Simulation summary

Crystal & Symmetry & Functional & Distance between the nearest nickel and aluminum atoms [angstrom] & Distance between the nearest manganese and nickel atoms [angstrom] \\
\hline
Al2Ni3Mn & P-3m1 & r2SCAN & 2.47 & 2.49 \\